1. gaseous SiF3(OMe), name: trifluoro(methoxy)silane: ωB97M-V//ωB97X-D3(BJ) (remark: the ion is at best metastable) Si 3s AO contribution to the excess-electron MO (optimized anion) 31 %, Si 3p AO contribution to the excess-electron MO (optimized anion) 27 %, F 2p AO contribution to the excess-electron MO (optimized anion) 12 %, O 2p AO contribution to the excess-electron MO (optimized anion) 11 %, excess-electron MO fraction outside the free atoms' occupied AO shells (optimized anion) 13 %, r$_{rms}$ (added-electron orbital, anion at its optimized geometry) 1.8 Å